Computed values

Formula  Symmetry  System  Method  Calculated band gap [eV]
BiPd₄Pt₄(100)  I4/mmm  4.2 Å slab  HSE06  0.0